First-principles data

compound, symmetry, case, theory, calculated minimum vertical band gap [eV]
GaCdAsSe, "R3m, #160", lattice fixed to that of CdGaSbSe, M06-SX, 0.289